Calculated properties

Q: What does DFT (LDA) give for lanthanum and silicon co-doped monoclinic ZrO$_{2}$ (P21/c) on 12.5% and 6.25% of cation sites respectively, with 3.12% of O sites vacant for charge compensation (fully relaxed Zr$_{26}$La$_{4}$Si$_{2}$O$_{62}$ supercell, one special quasi-random structure) (remark: not checked against measurements)?
A: The theoretical E$_{g}$ (counting any defect levels) is 3.56 eV.

Q: What does r2SCAN+rVV10 give for a parallel bilayer of PtS2 on H-MoTe2 in AbA CaB stacking (sites labeled bottom to top, uppercase for anions and lowercase for cations, strained to the same lattice parameter) (remark: not checked against measurements)?
A: The theoretical E$_{g}$ is 0.61 eV.

Q: What does DFT (LDA) give for polar orthorhombic HfO$_{2}$ with Zr substituting for 25% of the cations (fully relaxed Hf$_{24}$Zr$_{8}$O$_{64}$ supercell, one special quasi-random structure)?
A: The theoretical E$_{g}$ (counting any defect levels) is 4.14 eV.

Task: estimate the DD-PBE0 on r2SCAN+rVV10 geometries result for In/Mo co-substituted rutile TiO$_{2}$ (2 In and 1 Mo per 8 f.u., each replacing one Ti) (lowest-energy atomic arrangement found, Imm2 after optimization at zero stress) (remark: not checked against measurements).
Answer: theoretical E$_{g}$ 3.51 eV

Q: What does HSE06 on r2SCAN+rVV10 geometries give for the tetragonal (P42/nmc) phase of Hf$_{0.5}$Zr$_{0.5}$O$_{2}$ doped with Gd on 6.25% of cation sites, with 1.56% of the O sites vacant for charge compensation (in-plane cell vectors of the polar phase's (111) plane scaled by +3% biaxial strain, own orientation of lowest energy, one special quasi-random Hf$_{15}$Zr$_{15}$Gd$_{2}$O$_{63}$ cell) (remark: not checked against measurements; the tetragonal cell is distorted, and is tetragonal only on average; 4f levels left out)?
A: The theoretical E$_{g}$ (counting any defect levels) is 5.47 eV.

Task: estimate the DFT (r2SCAN) result for monoclinic (P21/c) ZrO2 with Ca on 3.12% of the cation sites and compensating vacancies on 1.56% of the O sites (clamped to the polar phase's (111) plane at +1% biaxial strain, in its own lowest orientation, one quasi-random Zr31CaO63 cell) (remark: not checked against measurements).
Answer: theoretical E$_{g}$ (counting any defect levels) 4.07 eV

Q: What does r2SCAN+rVV10 give for Sc-doped wurtzite GaN with Sc on 50% of cation sites, filling adjacent (0001) planes one after another (variable-cell relaxation to zero stress, Ga$_{24}$Sc$_{24}$N$_{48}$ supercell) (remark: the same calculation in HSE06 missed its lab check)?
A: The theoretical E$_{g}$ (counting any defect levels) is 2.83 eV.

Q: What does HSE06 on r2SCAN+rVV10 geometries give for the polar Pca2₁ phase of HfO$_{2}$ with 6.25 cat.% Al and compensating vacancies on 1.56% of O sites ((111) thin film, in-plane biaxial strain +1%, one Hf$_{30}$Al$_{2}$O$_{63}$ quasirandom supercell, homogeneous ferroelectric switching with the path passing through the tetragonal polymorph) (remark: the tetragonal structure is distorted)?
A: The theoretical E$_{g}$ (at the transition state) is 5.51 eV.

Q: What does DFT (r2SCAN) give for AlN in the NaCl (B1) structure containing 8.33% chromium on the metal sites (fully relaxed Al$_{44}$Cr$_{4}$N$_{48}$ supercell, one special quasi-random structure) (remark: the same calculation in HSE06 missed its lab check; an electronic state is unsure)?
A: The theoretical E$_{g}$ (counting any defect levels) is 2.36 eV.

Q: What does HSE06 on r2SCAN+rVV10 geometries give for the noncentrosymmetric orthorhombic Pca2₁ polymorph of HfO$_{2}$ ((001) film, -2% biaxial strain, homogeneous switching via the tetragonal phase)?
A: The theoretical E$_{g}$ (at the transition state) is 6.35 eV.

Q: What does r2SCAN+rVV10 give for wurtzite-structure GaN containing 6.25 at.% magnesium and 2.08 at.% molybdenum relative to total cations (fully relaxed Ga$_{44}$Mg$_{3}$MoN$_{48}$ supercell, one special quasi-random structure) (remark: the same calculation in HSE06 missed its lab check)?
A: The theoretical E$_{g}$ (counting any defect levels) is 1.26 eV.

Task: estimate the DD-PBE0 on r2SCAN+rVV10 geometries result for the Ruddlesden-Popper phase Sr$_{5}$Ti$_{4}$O$_{13}$ ((001) film at -2% biaxial strain, space group Ccce) (remark: not checked against measurements).
Answer: theoretical E$_{g}$ 3.58 eV

Task: estimate the HSE06 on r2SCAN+rVV10 geometries result for Sc/Sb co-substituted rutile TiO$_{2}$ (2 Sc and 2 Sb per 8 f.u., each replacing one Ti) (lowest-energy arrangement identified, zero stress, space group C2/m) (remark: not checked against measurements).
Answer: theoretical E$_{g}$ 3.60 eV

Task: estimate the DFT-PBEsol result for layered hexagonal (held flat) Ga0.75Sc0.25N with La on 2.08% of the cation sites (stress-free, one quasi-random Ga35Sc12LaN48 cell) (remark: the same calculation in HSE06 missed its lab check).
Answer: theoretical E$_{g}$ (counting any defect levels) 1.45 eV

Q: What does hybrid DFT (HSE06) give for GaN (wurtzite), La content 16.7% of cation sites (fully relaxed Ga$_{40}$La$_{8}$N$_{48}$ supercell, one special quasi-random structure) (remark: this method missed its lab check)?
A: The theoretical E$_{g}$ (counting any defect levels) is 2.51 eV.

Task: estimate the HSE06 on r2SCAN+rVV10 geometries result for rutile TiO$_{2}$ with 2 Al_Ti and 1 V_O per 16-f.u. cell (film orientation: (110), in-plane lattice: clamped to SnO$_{2}$, space group: P1, configuration: lowest in energy found) (remark: not checked against measurements; the rutile cell can't hold a distortion that may lower it; for one orientation of the dopants).
Answer: theoretical E$_{g}$ 3.70 eV